DFT results

When Ir(acac)3 adsorbed on Ir(211) precovered with 1.1 acac per nm² (1.82 nm² cell, acac: acetylacetonate) is calculated with rev-vdW-DF2 (remark: this method missed its lab check on clean surfaces), the chemisorption or physisorption energy (negative if bound) is -2.64 eV and the coverage-induced change in adsorption energy from the clean surface (positive if weaker) is 0.58 eV. We ran r2SCAN+rVV10 on iPrOH adsorbed on GaN(0001), with OH on three in four of the top Ga atoms and H2O on the rest (coverage 0.95 × 10¹⁴ cm⁻², molecular state) (remark: not checked against measurements; the slab has an unscreened polarization field; the surface is metastable, as it has a lower form) and found that its E_slab+ads − E_slab − E_ads,free is -0.91 eV. When SiF3N(CH3)2* on Si/Ti-terminated Ti5Si3(0001) is calculated with rev-vdW-DF2 (remark: this method missed its lab check; the program warned about an electronic state), the chemisorption or physisorption energy (negative if bound) is -2.10 eV and the formation energy with gas-phase CH4, NH3, SiH4, HF and H2 molecules as reference is -4.68 eV. When HfCp(NMe2)3 adsorbed on fluorinated bixbyite Y2O3(111), with 3.1 bridging F per nm² (coverage 0.52 × 10¹⁴ cm⁻², molecular state) is calculated with HSE06-D3//r2SCAN+rVV10 (remark: not checked against measurements), the E_slab+ads − E_slab − E_ads,free is -2.08 eV. We ran r2SCAN+rVV10//rev-vdW-DF2 on Al(CH3)2Cl adsorbed on Al/Sc-terminated Al3Sc(111) precovered with 3.0 (Cp) per nm² (2.03 nm² cell) (remark: the same calculation in rev-vdW-DF2 missed its lab check on clean surfaces; the surface itself rearranges; may include a further rebuilding of the surface) and found that its chemisorption or physisorption energy (negative if bound) is -0.93 eV. We ran RPBE-D3//r2SCAN+rVV10 on SiMe4 adsorbed on Si(111), with one Cl on each top Si atom (coverage 0.87 per nm², intact) (remark: not checked against measurements) and found that its E_slab+ads − E_slab − E_ads,free is -0.31 eV. When Co(CO)3(NO) adsorbed on the (110) face of CoAl terminated by both aluminum and cobalt and already bearing 17.6 cobalt adatoms per square nanometer (supercell area of 0.91 nm²) is calculated with optB88-vdW//rev-vdW-DF2 (remark: the same calculation in rev-vdW-DF2 missed its lab check on clean surfaces; it may split as it lands), the chemisorption or physisorption energy (negative if bound) is -3.82 eV. When EtCpH adsorbed on Al-terminated NiAl(100) (EtCpH: 1-ethylcyclopentadiene) is calculated with rev-vdW-DF2 (remark: this method missed its lab check), the chemisorption or physisorption energy (negative if bound) is -2.72 eV and the formation energy with CH4(g) and H2(g) as reference states is 4.38 eV. We ran rev-vdW-DF2 on (CH3)2NNH2 adsorbed on Rh(111) precovered with 3.0 PF3 per nm² (1.01 nm² cell) (remark: this method missed its lab check on clean surfaces) and found that its chemisorption or physisorption energy (negative if bound) is -2.02 eV and its coverage-induced change in adsorption energy from the clean surface (positive if weaker) is -0.32 eV. We ran rev-vdW-DF2//r2SCAN+rVV10 on trisilylamine adsorbed on bare monoclinic HfO2(001) (coverage 0.95 × 10¹⁴ cm⁻², molecular state) (remark: not checked against measurements; the surface is metastable, as it has a lower form; at best metastable, as a reacted form is lower in r2SCAN+rVV10; a bond of the surface opens) and found that its E_slab+ads − E_slab − E_ads,free is -1.60 eV. We ran r2SCAN+rVV10 on Hf(NMe2)4 adsorbed on GaAs(100)-(2×2), ending in As-S pairs (coverage 0.78 × 10¹⁴ cm⁻², molecular state) (remark: not checked against measurements; a bond of the surface opens) and found that its E_slab+ads − E_slab − E_ads,free is -1.28 eV. When CH3 adsorbed on Mo(110) precovered with 2.3 (EtCp) per nm² (1.75 nm² cell) is calculated with r2SCAN+rVV10//rev-vdW-DF2 (remark: the same calculation in rev-vdW-DF2 missed its lab check on clean surfaces), the chemisorption or physisorption energy (negative if bound) is -2.53 eV.